Simulation summary

Within PBEsol, a (100) slab of CsAgBr₂ (thickness ≈ 10 Å, Au substituted for the outermost Ag) (remark: doubtful) is found to have a minimum distance d_min from a substitution site to any atom in the rest of the slab of 2.423 Å. A (100) slab of KAuBr₃ (film thickness ~11 Å, plane indexed on the ordered lattice, I replacing the outermost Br atoms) was studied in PBEsol (remark: doubtful), where its minimum distance d_min from a substitution site to any atom in the rest of the slab equals 2.594 Å.